Simulation summary

We ran r2SCAN meta-GGA on Al₃₂F [P-43m, No. 215] (no spin) and found that its formation energy per atom is -0.07 eV/atom.

We ran r2SCAN meta-GGA on the (001) face of Sr-hardystonite (Sr₂ZnSi₂O₇) and found that its surface energy γ is 1.18 J m⁻².